* Si2CGe (space group Cm): DFT (r2SCAN) N(E) within ~0.2 eV of E_F 0.360 states/eV per atom
* Al2CoNi (space group P4/mmm), keeping the RhCoAl2 lattice: DFT (PBE) N(E) within ~0.2 eV of E_F 0.463 states/eV per atom, ⟨v_F⟩ 4.958 10⁵ m/s, spin polarization near E_F 17.74 %, highest spin moment of any atom 0.575 μ_B